* 4H-SiC (P63mc), interstitial Na, 4H polytype, charge +1, no free-carrier scattering, 1e20 defects/cm³, averaged over directions: PBEsol (partly with r2SCAN force constants) + T-matrix and Boltzmann transport (remark: the same calculation in r2SCAN missed its lab check on dopants that give free carriers; the defect's scattering is probably a little low; from a small supercell, whose images affect the defect strongly) lattice thermal conductivity at 200 K 529 W/(m K), lattice thermal conductivity at 400 K 193 W/(m K), lattice thermal conductivity at 600 K 122 W/(m K)